Computed values

crystal  symmetry  system  theory  remark  result
RuB  P63/mmc  -  PBEsol  -  calculated bandgap energy 0.00 eV
Ca2Pd3AuSi4  P-4m2  neutral calcium vacancy (VCa), 40-atom cell, from the pure elements  HSE06  doubtful: it includes the strain energy of another functional's geometry  energy of formation 3.73 eV